DFT results

| crystal | symmetry | method | remark | maximum zone-center phonon frequency (no LO-TO splitting) [1/cm] |
|---|---|---|---|---|
| Ti-Ru-Co-Ga compound TiRuCoGa | F-43m | HSE06 | without LO-TO splitting | 274 |
| cobalt aluminum germanide Co4Al3Ge | P4/mmm | HSE06 | doubtful; without LO-TO splitting | 354 |